Task: estimate the r²SCAN+rVV10 result for a (010)-oriented surface of wurtzite-stannite Cu2MgSe4Si.
Answer: electron affinity Eea calculated with a semilocal XC functional 3.70 eV and IE (semilocal DFT) 5.06 eV

Task: estimate the r²SCAN+rVV10 result for the (10-10) surface of hexagonal InGaO3 in P63/mmc.
Answer: electron affinity Eea calculated with a semilocal XC functional 4.28 eV and IE (semilocal DFT) 6.63 eV

Task: estimate the r²SCAN+rVV10 result for the (001) surface of tetragonal ZrOS in P4/nmm.
Answer: electron affinity Eea calculated with a semilocal XC functional 5.70 eV and IE (semilocal DFT) 6.70 eV

Q: What does r²SCAN+rVV10 give for a (010)-oriented surface of monoclinic BiNaO2 in C2/c, No. 15?
A: The electron affinity Eea calculated with a semilocal XC functional is 2.75 eV and the IE (semilocal DFT) is 4.15 eV.

Task: estimate the DFT-r2SCAN result for the (010) surface of BaAlH5 in Pna21.
Answer: electron affinity Eea calculated with a semilocal XC functional 1.60 eV and IE (semilocal DFT) 4.78 eV

Q: What does r²SCAN+rVV10 give for a (001)-oriented surface of monoclinic Li2S3Zr in C2/m, No. 12 (remark: about 1.3 eV more on a face of like energy)?
A: The electron affinity Eea calculated with a semilocal XC functional is 2.81 eV and the IE (semilocal DFT) is 4.55 eV.

Q: What does DFT-r2SCAN give for a (101)-oriented surface of monoclinic AlBeH5 in P21, No. 4?
A: The electron affinity Eea calculated with a semilocal XC functional is 3.08 eV and the IE (semilocal DFT) is 7.33 eV.

Q: What does DFT-r2SCAN give for a (0001)-oriented surface of rhombohedral Nd6O12Os in R-3, No. 148 (remark: 4f levels left out)?
A: The electron affinity Eea calculated with a semilocal XC functional is 4.35 eV and the IE (semilocal DFT) is 4.62 eV.